Simulation summary

Sr2NiSi2 (space group C2/m) was studied in r2SCAN meta-GGA, where its plasma frequency equals 3.28 eV, its square root of the mean-square Fermi velocity equals 4.16 ×10⁵ m/s, its ρ·λ equals 20.9 ×10⁻¹⁶ Ω m², its minimum unscreened plasma frequency equals 1.72 eV, its highest plasma frequency ω_p in any direction equals 4.04 eV and its ρ × λ (best axis) equals 13.0 ×10⁻¹⁶ Ω m².
Within r2SCAN meta-GGA, V2Pd6Pt (space group C2/m) is found to have a plasma frequency of 2.61 eV, a square root of the mean-square Fermi velocity of 2.10 ×10⁵ m/s, a ρ·λ of 16.8 ×10⁻¹⁶ Ω m², a minimum unscreened plasma frequency of 2.40 eV, a highest plasma frequency ω_p in any direction of 2.77 eV and a ρ × λ (best axis) of 15.2 ×10⁻¹⁶ Ω m².
Within r2SCAN+rVV10, BiUTe (space group P4/nmm) is found to have a plasma frequency of 3.98 eV, a square root of the mean-square Fermi velocity of 5.60 ×10⁵ m/s, a ρ·λ of 30.2 ×10⁻¹⁶ Ω m², a minimum unscreened plasma frequency of 0.65 eV, a highest plasma frequency ω_p in any direction of 4.85 eV and a ρ × λ (best axis) of 21.4 ×10⁻¹⁶ Ω m².
VPd₅Pt₂ (space group Pbam) was studied in r2SCAN meta-GGA, where its plasma frequency equals 3.55 eV, its square root of the mean-square Fermi velocity equals 2.71 ×10⁵ m/s, its ρ·λ equals 12.4 ×10⁻¹⁶ Ω m², its minimum unscreened plasma frequency equals 3.03 eV, its highest plasma frequency ω_p in any direction equals 4.29 eV and its ρ × λ (best axis) equals 9.28 ×10⁻¹⁶ Ω m².
VMnGa (space group P6₃/mmc) was studied in r2SCAN meta-GGA, where its plasma frequency equals 3.99 eV, its square root of the mean-square Fermi velocity equals 3.86 ×10⁵ m/s, its ρ·λ equals 13.4 ×10⁻¹⁶ Ω m², its minimum unscreened plasma frequency equals 3.45 eV, its highest plasma frequency ω_p in any direction equals 4.91 eV and its ρ × λ (best axis) equals 9.53 ×10⁻¹⁶ Ω m².
Y₂NbFeSi₂ (space group P4̄m2) was studied in r2SCAN meta-GGA, where its plasma frequency equals 2.61 eV, its square root of the mean-square Fermi velocity equals 2.91 ×10⁵ m/s, its ρ·λ equals 22.4 ×10⁻¹⁶ Ω m² and its current spin polarisation P equals -6 %.
Ag8Te (space group I4/mmm) was studied in r2SCAN meta-GGA, where its plasma frequency equals 4.68 eV, its square root of the mean-square Fermi velocity equals 7.58 ×10⁵ m/s, its ρ·λ equals 17.9 ×10⁻¹⁶ Ω m², its minimum unscreened plasma frequency equals 4.56 eV, its highest plasma frequency ω_p in any direction equals 4.74 eV and its ρ × λ (best axis) equals 17.8 ×10⁻¹⁶ Ω m².
Mg₃Ag₄Al₂ (space group C2/m) was studied in r2SCAN meta-GGA, where its plasma frequency equals 6.29 eV, its square root of the mean-square Fermi velocity equals 10.2 ×10⁵ m/s, its ρ·λ equals 13.4 ×10⁻¹⁶ Ω m², its minimum unscreened plasma frequency equals 5.84 eV, its highest plasma frequency ω_p in any direction equals 6.54 eV and its ρ × λ (best axis) equals 12.0 ×10⁻¹⁶ Ω m².
Y₂IrPtC (space group P4/mmm) was studied in r2SCAN meta-GGA, where its plasma frequency equals 5.48 eV, its square root of the mean-square Fermi velocity equals 7.62 ×10⁵ m/s, its ρ·λ equals 12.7 ×10⁻¹⁶ Ω m², its minimum unscreened plasma frequency equals 4.34 eV, its highest plasma frequency ω_p in any direction equals 7.24 eV and its ρ × λ (best axis) equals 7.58 ×10⁻¹⁶ Ω m².
Within r2SCAN meta-GGA, CuTaTe2 (space group P21/m) is found to have a plasma frequency of 2.11 eV, a square root of the mean-square Fermi velocity of 3.54 ×10⁵ m/s, a ρ·λ of 40.8 ×10⁻¹⁶ Ω m², a minimum unscreened plasma frequency of 1.50 eV, a highest plasma frequency ω_p in any direction of 2.54 eV and a ρ × λ (best axis) of 28.1 ×10⁻¹⁶ Ω m².
Within r2SCAN meta-GGA, La₂Pt₄Ga₃P (space group P4̄m2) is found to have a plasma frequency of 3.95 eV, a square root of the mean-square Fermi velocity of 4.56 ×10⁵ m/s, a ρ·λ of 15.2 ×10⁻¹⁶ Ω m², a minimum unscreened plasma frequency of 1.66 eV, a highest plasma frequency ω_p in any direction of 4.69 eV and a ρ × λ (best axis) of 10.8 ×10⁻¹⁶ Ω m².
La7BiSb2N2 (space group I4/mmm) was studied in r2SCAN+rVV10, where its plasma frequency equals 3.24 eV, its square root of the mean-square Fermi velocity equals 3.50 ×10⁵ m/s, its ρ·λ equals 18.6 ×10⁻¹⁶ Ω m², its minimum unscreened plasma frequency equals 1.51 eV, its highest plasma frequency ω_p in any direction equals 3.82 eV and its ρ × λ (best axis) equals 13.5 ×10⁻¹⁶ Ω m².
Within r2SCAN+rVV10, UTi₃S₈ (space group C2/m) is found to have a plasma frequency of 0.86 eV, a square root of the mean-square Fermi velocity of 1.23 ×10⁵ m/s, a ρ·λ of 97.2 ×10⁻¹⁶ Ω m², a minimum unscreened plasma frequency of 0.53 eV, a highest plasma frequency ω_p in any direction of 1.03 eV and a ρ × λ (best axis) of 74.3 ×10⁻¹⁶ Ω m².
Co₂Si (space group Pbcm) was studied in r2SCAN meta-GGA, where its plasma frequency equals 1.74 eV, its square root of the mean-square Fermi velocity equals 1.71 ×10⁵ m/s, its ρ·λ equals 29.7 ×10⁻¹⁶ Ω m², its minimum unscreened plasma frequency equals 1.45 eV, its highest plasma frequency ω_p in any direction equals 1.97 eV and its ρ × λ (best axis) equals 23.7 ×10⁻¹⁶ Ω m².
Within r2SCAN+rVV10, La₃PtBi (space group Pnma) is found to have a plasma frequency of 1.22 eV, a square root of the mean-square Fermi velocity of 1.59 ×10⁵ m/s, a ρ·λ of 57.8 ×10⁻¹⁶ Ω m², a minimum unscreened plasma frequency of 1.05 eV, a highest plasma frequency ω_p in any direction of 1.35 eV and a ρ × λ (best axis) of 47.6 ×10⁻¹⁶ Ω m².
Within r2SCAN meta-GGA, SrAgSi₃ (space group I4mm) is found to have a plasma frequency of 5.23 eV, a square root of the mean-square Fermi velocity of 9.29 ×10⁵ m/s, a ρ·λ of 18.4 ×10⁻¹⁶ Ω m², a minimum unscreened plasma frequency of 2.46 eV, a highest plasma frequency ω_p in any direction of 6.16 eV and a ρ × λ (best axis) of 13.8 ×10⁻¹⁶ Ω m².
Within r2SCAN meta-GGA, CrCo (space group Cm) is found to have a plasma frequency of 3.22 eV, a square root of the mean-square Fermi velocity of 2.03 ×10⁵ m/s, a ρ·λ of 10.5 ×10⁻¹⁶ Ω m², a minimum unscreened plasma frequency of 2.71 eV, a highest plasma frequency ω_p in any direction of 3.56 eV and a ρ × λ (best axis) of 8.36 ×10⁻¹⁶ Ω m².
Ba₈RhAu₂Ga (space group Cmmm) was studied in r2SCAN meta-GGA, where its plasma frequency equals 1.78 eV, its square root of the mean-square Fermi velocity equals 2.70 ×10⁵ m/s, its ρ·λ equals 44.1 ×10⁻¹⁶ Ω m², its minimum unscreened plasma frequency equals 1.57 eV, its highest plasma frequency ω_p in any direction equals 1.97 eV and its ρ × λ (best axis) equals 38.5 ×10⁻¹⁶ Ω m².
Within r2SCAN meta-GGA, YIrZn (space group Pnma) is found to have a plasma frequency of 3.87 eV, a square root of the mean-square Fermi velocity of 4.75 ×10⁵ m/s, a ρ·λ of 17.5 ×10⁻¹⁶ Ω m², a minimum unscreened plasma frequency of 3.29 eV, a highest plasma frequency ω_p in any direction of 4.53 eV and a ρ × λ (best axis) of 12.3 ×10⁻¹⁶ Ω m².
Within r2SCAN meta-GGA, La3Rh8Au (space group R-3m) is found to have a plasma frequency of 3.35 eV, a square root of the mean-square Fermi velocity of 3.39 ×10⁵ m/s, a ρ·λ of 15.8 ×10⁻¹⁶ Ω m², a minimum unscreened plasma frequency of 2.16 eV, a highest plasma frequency ω_p in any direction of 3.80 eV and a ρ × λ (best axis) of 12.5 ×10⁻¹⁶ Ω m².
Y₅AgAu₂ (space group I4/mcm) was studied in r2SCAN meta-GGA, where its plasma frequency equals 2.10 eV, its square root of the mean-square Fermi velocity equals 2.23 ×10⁵ m/s, its ρ·λ equals 27.0 ×10⁻¹⁶ Ω m², its minimum unscreened plasma frequency equals 2.05 eV, its highest plasma frequency ω_p in any direction equals 2.20 eV and its ρ × λ (best axis) equals 26.1 ×10⁻¹⁶ Ω m².
Sr₂CuAl₂ (space group Immm) was studied in r2SCAN meta-GGA, where its plasma frequency equals 3.57 eV, its square root of the mean-square Fermi velocity equals 4.51 ×10⁵ m/s, its ρ·λ equals 19.6 ×10⁻¹⁶ Ω m², its minimum unscreened plasma frequency equals 2.16 eV, its highest plasma frequency ω_p in any direction equals 4.15 eV and its ρ × λ (best axis) equals 15.1 ×10⁻¹⁶ Ω m².
Zr3Ti13 (space group Amm2) was studied in r2SCAN meta-GGA, where its plasma frequency equals 3.13 eV, its square root of the mean-square Fermi velocity equals 2.81 ×10⁵ m/s, its ρ·λ equals 14.9 ×10⁻¹⁶ Ω m², its minimum unscreened plasma frequency equals 2.96 eV, its highest plasma frequency ω_p in any direction equals 3.28 eV and its ρ × λ (best axis) equals 13.2 ×10⁻¹⁶ Ω m².
Within r2SCAN meta-GGA, Ce4Rh4Si3 (space group C2/c) is found to have a plasma frequency of 1.40 eV, a square root of the mean-square Fermi velocity of 1.32 ×10⁵ m/s, a ρ·λ of 42.5 ×10⁻¹⁶ Ω m², a minimum unscreened plasma frequency of 1.23 eV, a highest plasma frequency ω_p in any direction of 1.54 eV and a ρ × λ (best axis) of 35.9 ×10⁻¹⁶ Ω m².
Sr2CdTcO6 (space group P-1) was studied in r2SCAN meta-GGA, where its plasma frequency equals 0.29 eV, its square root of the mean-square Fermi velocity equals 0.74 ×10⁵ m/s, its ρ·λ equals 470 ×10⁻¹⁶ Ω m², its minimum unscreened plasma frequency equals 0.25 eV, its highest plasma frequency ω_p in any direction equals 0.32 eV and its ρ × λ (best axis) equals 398 ×10⁻¹⁶ Ω m².
Within r2SCAN meta-GGA, RhPd₃Zn₄ (space group Pmmm) is found to have a plasma frequency of 5.36 eV, a square root of the mean-square Fermi velocity of 9.23 ×10⁵ m/s, a ρ·λ of 16.9 ×10⁻¹⁶ Ω m², a minimum unscreened plasma frequency of 5.16 eV, a highest plasma frequency ω_p in any direction of 5.71 eV and a ρ × λ (best axis) of 14.1 ×10⁻¹⁶ Ω m².
Y₈Sn₃Te₄S (space group R3̄m) was studied in r2SCAN+rVV10, where its plasma frequency equals 3.25 eV, its square root of the mean-square Fermi velocity equals 6.59 ×10⁵ m/s, its ρ·λ equals 30.8 ×10⁻¹⁶ Ω m², its minimum unscreened plasma frequency equals 3.19 eV, its highest plasma frequency ω_p in any direction equals 3.27 eV and its ρ × λ (best axis) equals 30.4 ×10⁻¹⁶ Ω m².
FeAl (space group Imma) was studied in r2SCAN meta-GGA, where its plasma frequency equals 2.60 eV, its square root of the mean-square Fermi velocity equals 2.84 ×10⁵ m/s, its ρ·λ equals 21.9 ×10⁻¹⁶ Ω m², its minimum unscreened plasma frequency equals 2.56 eV, its highest plasma frequency ω_p in any direction equals 2.65 eV and its ρ × λ (best axis) equals 21.6 ×10⁻¹⁶ Ω m².
Within r2SCAN meta-GGA, CaAg₄F₇ (space group P1̄) is found to have a plasma frequency of 1.57 eV, a square root of the mean-square Fermi velocity of 4.10 ×10⁵ m/s, a ρ·λ of 81.9 ×10⁻¹⁶ Ω m², a minimum unscreened plasma frequency of 0.04 eV, a highest plasma frequency ω_p in any direction of 2.70 eV and a ρ × λ (best axis) of 27.5 ×10⁻¹⁶ Ω m².
Within r2SCAN meta-GGA, TaNbNiRh (space group P4mm) is found to have a plasma frequency of 4.02 eV, a square root of the mean-square Fermi velocity of 4.21 ×10⁵ m/s, a ρ·λ of 13.7 ×10⁻¹⁶ Ω m², a minimum unscreened plasma frequency of 3.35 eV, a highest plasma frequency ω_p in any direction of 4.31 eV and a ρ × λ (best axis) of 11.8 ×10⁻¹⁶ Ω m².
Fe₆Zn₂CN (space group C2/m) was studied in r2SCAN meta-GGA, where its plasma frequency equals 2.31 eV, its square root of the mean-square Fermi velocity equals 2.07 ×10⁵ m/s, its ρ·λ equals 20.4 ×10⁻¹⁶ Ω m², its minimum unscreened plasma frequency equals 2.06 eV, its highest plasma frequency ω_p in any direction equals 2.63 eV and its ρ × λ (best axis) equals 15.3 ×10⁻¹⁶ Ω m².
Within r2SCAN meta-GGA, Y₂Ru₂Ge₂C (space group C2/m) is found to have a plasma frequency of 3.14 eV, a square root of the mean-square Fermi velocity of 3.60 ×10⁵ m/s, a ρ·λ of 20.0 ×10⁻¹⁶ Ω m², a minimum unscreened plasma frequency of 2.58 eV, a highest plasma frequency ω_p in any direction of 3.71 eV and a ρ × λ (best axis) of 14.7 ×10⁻¹⁶ Ω m².